Calculated properties

Q: What does HSE06 give for chalcopyrite copper thiogallate (I-42d)?
A: The calculated min. direct gap is 2.15 eV, the calculated energy gap including spin-orbit interaction is 2.14 eV, the ρ is 4.32 g cm⁻³ and the energy above the convex hull of competing phases is -103 meV atom⁻¹.
Measurements on it find a band gap of 2.43 eV, a band gap of 2.33 eV and a density of 4.35 g/cm³ (chalcopyrite).

Q: What does PBEsol give for the (104) surface plane of lanthanum iridium silicide (LaIr<sub>2</sub>Si<sub>2</sub>) (I4/mmm)?
A: The E<sub>surf</sub> is 1.76 J/m².

Q: What does HSE06 give for gadolinium digermanate (Gd<sub>2</sub>Ge<sub>2</sub>O<sub>7</sub>) (P1)?
A: The calculated energy band gap is 5.21 eV.

Task: estimate the r²SCAN result for beta-Al<sub>9</sub>Mn<sub>3</sub>Si.
Answer: shear modulus 82 GPa and Young's modulus 200 GPa

Q: What does r²SCAN give for K<sub>2</sub>SiTe<sub>5</sub> (I4/mcm)?
A: The shear modulus is 10 GPa and the Young's modulus is 26 GPa.

Q: What does r²SCAN+rVV10 give for In2BiTe (P-3m1)?
A: The shear modulus is 13 GPa and the Young's modulus is 34 GPa.

Task: estimate the r²SCAN result for Sr11CaLu24O48 (Imm2).
Answer: E<sub>f</sub> -3.60 eV atom⁻¹

Q: What does r²SCAN+D4 give for VS<sub>2</sub>Cl<sub>2</sub> (P-1)?
A: The average volume per atom is 21.2 Å3/atom.